First-principles data

r²SCAN gives Hf3MgNi6Ti2 (space group Immm) a mean distance from Hf to its 8 nearest neighbours of 2.687 Å. SevenNet-l3i5 (machine-learned potential) gives the (110) surface of CuLa3 (space group P4/mmm) (5.1 Å thick) a surface energy of 0.44 J/m². r²SCAN gives C substituting for B in Sc2NbB6 (space group P6/mmm) (5.56% C) a density of states within about 0.4 eV of the Fermi level of 0.141 states/eV per atom. PET-OMat-S (machine-learned potential) predicts that MgCd3STe3 (space group R3m) has a volume of 33.2 Å³ per atom. r²SCAN predicts that the (100) surface of As2In3P (space group Imm2) (8.5 Å thick) has an electron affinity of 3.94 eV. rMS-RPBEl gives A15 AuTa3 a density of states within about 0.4 eV of the Fermi level of 1.109 states/eV per atom. HSE12 gives the (010) surface of AlMo3V3 (space group P-1) (11.3 Å thick) a density of states within about 0.2 eV of the Fermi level of 0.449 states/eV per atom. r2SCAN+rVV10 predicts that Sr2CrTaO6 (space group I4/m) (remark: not the ground state) has a largest spin moment on one atom of 2.492 μB.